Simulation summary

PBE+D3(BJ) run on trigonal Zn2NCl [No. 156], +3% biaxial strain in the (0001) plane finished: volume per atom = 17.3 A^3/atom